SnZnS2, Cu_Zn in a sheet, 1 of 8 replaced / r²SCAN (remark: doubtful) / EA: 5.69 eV
Mg3MnO4 (I4/mmm), (100) surface, 4.3 Å thick layer / HSE06 (remark: not the ground state) / EA: 1.74 eV
MgCdZn2Te4 (R3m), (11-20) surface, 4.4 Å thick layer / r2SCAN+D3(BJ)-ATM / EA: 2.95 eV
chalcopyrite GaAlAs2 (I-42d), (110) surface, 14.0 Å thick layer / PBEsol / EA: 4.42 eV
cuprite Cu2O, (311) surface, 5.1 Å thick layer / r²SCAN / EA: 4.41 eV [measured: Cu2O (Pn-3m): electron affinity 3.1 eV (approximate value)]
CrOCl, N_O in a sheet, 25% N doping / LAK (remark: doubtful) / EA: 6.79 eV
In2Ga4Te5Se, 2D sheet / PBEsol (remark: doubtful) / EA: 3.63 eV
MoSeTe (Imm2), 2D sheet, thickness 1 layer / TASK / EA: 3.64 eV